formula; symmetry; case; theory; remark; result
amorphous indium-gallium oxide (1:2 In:Ga); -; "O atom (of those within 4 Å) whose 1s level changes most at an O vacancy holding one H (charge -1; with two electrons trapped on metals)"; r2SCAN ΔSCF; "not checked against measurements; a learned potential made the glass; without the cell's charged background, about 0.2 eV higher per unit of positive charge; some sites may ionize in a larger cell; some sites aren't minima in HSE06; some sites include a lasting rearrangement of the glass; most sites are probably less stable than at charge +1"; core-level O 1s binding-energy shift (relative to its element's mean in the defect-free film, mean over the 8 sites where it's bonded to 1 In and 2 Ga) -0.08 eV
HfO₂/SiO₂ gate stack on Si(001); -; "O atom (bonded to 3 Hf at 2.04 to 2.10 Å; 2.5 Å from the defect's centre; 3.3 Å into the amorphous HfO2 from the SiO2/HfO2 interface nearest the channel's upper face) at an O vacancy (charge 0; 1.1 Å into the amorphous HfO2 from the SiO2/HfO2 interface nearest the channel's upper face) in a stack"; HSE06 ΔSCF; "atoms' shifts narrowly missed their lab check; one small model of the interface"; core-level O 1s binding-energy shift (relative to the same atom without the defect) 0.01 eV
amorphous indium-zinc oxide (1:5 In:Zn); -; "O atom (neighbours Zn at 1.89 Å (which has 3 O), Zn at 1.95 Å (4 O), Zn at 1.98 Å (4 O), Zn at 2.03 Å (4 O); 3.03 Å from the defect) at an O vacancy with one H 2.6 Å away (charge +1; as H on metal; the missing O was bonded to 1 In and 3 Zn; the metals nearest to the vacant site are Zn at 2.4 Å, Zn at 2.6 Å, Zn at 2.7 Å, In at 2.9 Å and Zn at 3.1 Å)"; LAK ΔSCF on r2SCAN geometries; "not checked against measurements; a learned potential made the glass; includes a lasting rearrangement of the glass; without the cell's charged background, about 0.2 eV higher per unit of positive charge"; core-level O 1s binding-energy shift (relative to its element's mean in the defect-free film) 0.56 eV
bare (110)-oriented molybdenum surface; -; "O atom (bonded to C and Ti, and to Mo of the surface; one of 4 alike) of intact adsorbed Ti(OMe)4, coverage 0.89 per nm²"; r2SCAN ΔSCF on r2SCAN+rVV10 geometries; not checked against measurements; "core-level O 1s binding-energy shift (relative to O bonded to C and Ti in gaseous Ti(OMe)4, after adding the adsorbate-free surface's work function) -0.72 eV; initial-state part of the O 1s shift (relative to O bonded to C and Ti in gaseous Ti(OMe)4, after adding the adsorbate-free surface's work function) 1.66 eV; final-state (screening) part of the O 1s shift (relative to O bonded to C and Ti in gaseous Ti(OMe)4, after adding the adsorbate-free surface's work function) -2.38 eV"
0.25 ML O(hcp)/Ru(0001)-(2×2); -; O atom (bonded to N) of intact adsorbed Co(CO)3(NO), coverage 0.99 per nm²; RPBE ΔSCF on r2SCAN+rVV10 geometries; not checked against measurements; core-level O 1s binding-energy shift (relative to O bonded to N in gaseous Co(CO)3(NO), after adding the adsorbate-free surface's work function) -2.51 eV
a-In–Ga–Zn–O with cation ratio In:Ga:Zn = 10:1:1; -; "O atom (neighbours In at 2.05 Å (which has 4 O), Zn at 2.08 Å (5 O), In at 2.20 Å (6 O), In at 2.26 Å (6 O); 1.77 Å from the defect) at an O vacancy (charge +2; the missing O was bonded to 4 In; nearest metals In at 2.0 Å, In at 2.2 Å, In at 2.3 Å, In at 2.3 Å and Ga at 3.4 Å)"; LAK ΔSCF on r2SCAN geometries; "not checked against measurements; a learned potential made the glass; without the cell's charged background, about 0.2 eV higher per unit of positive charge"; core-level O 1s binding-energy shift (relative to its element's mean in the defect-free film) 0.22 eV
SiO₂ on strain-relaxed Si₀.₇₅Ge₀.₂₅(001); -; "O atom (bonded to 2 Si at 1.61 to 1.69 Å with an angle of 116°; 3.0 Å from the defect's centre; 0.4 Å into the amorphous SiO2 from the interface) at a Ge dangling bond (backed by two Si and one Ge) (charge -1; 1.0 Å into the Si0.75Ge0.25 from the interface) in a stack"; PBEsol ΔSCF on HSE06 geometries; "atoms' shifts narrowly missed their lab check; one small model of the interface; the alloy is an ordered stand-in"; "core-level O 1s binding-energy shift (relative to the mean line inside the amorphous SiO2 without the defect) -1.86 eV; initial-state part of the O 1s shift (relative to the mean line inside the amorphous SiO2 without the defect) -0.61 eV; final-state (screening) part of the O 1s shift (relative to the mean line inside the amorphous SiO2 without the defect) -1.25 eV"
HfO₂ on SiO₂ (both amorphous); -; "O atom (bonded to 3 Hf at 2.01 to 2.07 Å; 2.1 Å from the defect's centre; 3.0 Å into the amorphous HfO2 from the interface) at interstitial H (charge -1; 2.9 Å into the amorphous HfO2 from the interface) in a stack"; r2SCAN ΔSCF on HSE06 geometries; "atoms' shifts narrowly missed their lab check; one small model of the interface; includes a wider rearrangement of the stack"; core-level O 1s binding-energy shift (relative to the same atom without the defect) -0.42 eV
amorphous indium-gallium oxide (1:5 In:Ga); -; O atom (neighbours Ga at 1.83 Å (which has 4 O), Ga at 1.84 Å (4 O), Ga at 1.95 Å (5 O)), defect-free, quenched sample 7; HSE06 ΔSCF on r2SCAN geometries; "not checked against measurements; a learned potential made the glass"; core-level O 1s binding-energy shift (relative to its element's mean in the defect-free film) 0.47 eV
monoclinic ZrO2; P21/c; F on O's site next to Y on Zr's site, charge 0, on the O site with 3 Zr at 2.05 to 2.16 Å, atom: O with 2 Zr at 2.00 to 2.11 Å and 1 Y at 2.16 Å, 2.2 Å from the defect; HSE06 ΔSCF on r2SCAN geometries; such values missed their lab check; "core-level O 1s binding-energy shift (relative to the same site in the perfect crystal) -0.20 eV; core-level O 1s binding-energy shift (relative to the mean over O's sites in the perfect crystal) -0.45 eV"
bare (111)-oriented copper surface; -; "O atom (bonded to C and Si, and to Cu of the surface; one of 2 alike) of intact adsorbed SiMe(OMe)3, coverage 1.14 per nm²"; PBEsol ΔSCF on r2SCAN+rVV10 geometries; "not checked against measurements; the hole is probably overscreened in this small cell"; core-level O 1s binding-energy shift (relative to O bonded to C and Si in gaseous SiMe(OMe)3, after adding the adsorbate-free surface's work function) -0.15 eV
SiO₂/Si(001) stack (structure 3); -; "O atom (bonded to 2 Si at 1.62 to 1.64 Å with an angle of 146°; 4.3 Å from the defect's centre; 0.5 Å into the amorphous SiO2 from the interface) at a Si vacancy with added 2 H (charge -1; spin moment 1 μB; 3.4 Å into the Si from the interface) in a stack"; HSE06 ΔSCF; "atoms' shifts narrowly missed their lab check; one small model of the interface; the mean of any spin-split line"; core-level O 1s binding-energy shift (relative to the same atom without the defect) -0.34 eV
amorphous HfO2 on amorphous Al2O3; -; "O atom (bonded to 4 Al at 1.84 to 1.90 Å; 4.4 Å from the defect's centre; 3.5 Å into the amorphous Al2O3 from the interface) at an O vacancy (charge +2; 5.1 Å into the amorphous Al2O3 from the interface) in a stack"; r2SCAN ΔSCF on HSE06 geometries; "atoms' shifts narrowly missed their lab check; one small model of the interface; includes a wider rearrangement of the stack"; core-level O 1s binding-energy shift (relative to the mean line inside the amorphous Al2O3 without the defect) 2.06 eV
ZrO₂ on Al₂O₃ (both amorphous); -; "O atom (bonded to 3 Zr at 2.03 to 2.19 Å; 2.3 Å from the defect's centre; 1.5 Å into the amorphous ZrO2 from the interface) at an O vacancy (charge 0; 0.1 Å into the amorphous Al2O3 from the interface) in a stack"; r2SCAN ΔSCF on HSE06 geometries; "atoms' shifts narrowly missed their lab check; one small model of the interface"; core-level O 1s binding-energy shift (relative to the same atom without the defect) 0.15 eV
amorphous In-Ga-Zn oxide (In:Ga:Zn = 5:1:3); -; O atom (neighbours Ga at 2.00 Å (which has 6 O), In at 2.14 Å (6 O), In at 2.19 Å (6 O), In at 2.25 Å (5 O)), defect-free, quenched sample 6; r2SCAN ΔSCF; "not checked against measurements; a learned potential made the glass"; core-level O 1s binding-energy shift (relative to its element's mean in the defect-free film) 0.03 eV
amorphous In-Ga-Zn oxide (In:Ga:Zn = 2:3:1); -; "O atom (neighbours Ga at 1.84 Å (which has 4 O), In at 2.17 Å (5 O), In at 2.44 Å (6 O), In at 2.49 Å (5 O); 2.49 Å from the defect) at an O vacancy with one H 2.1 Å away (charge -1; as H on metal; the missing O was bonded to 1 In and 2 Ga; the metals nearest to the vacant site are Ga at 1.6 Å, Ga at 1.6 Å, In at 2.3 Å, Ga at 3.5 Å and Ga at 3.8 Å)"; r2SCAN ΔSCF; "not checked against measurements; a learned potential made the glass; metals trap two of the electrons, and in HSE06 such forms are almost never as stable as charge +1; without the cell's charged background, about 0.2 eV higher per unit of positive charge"; core-level O 1s binding-energy shift (relative to its element's mean in the defect-free film) -0.34 eV